compound, space group, method, bulk modulus B [GPa]
CrTa2S6, C2/m, rVV10, 42
LaGa4Al, Cmcm, PBEsol, 69